DFT results

HSE06@PBE run on MgF2 [Pa-3] finished: computed smallest direct gap = 9.379 eV [experiment: MgF2 (P42/mnm): optical gap 11.8 eV (single crystal, approximate one-photon absorption edge)]
HSE06 run on AgGaNBr [No. 160], (112̄0) face, d_slab = 5.0 Å finished: computed E_gap = 1.69 eV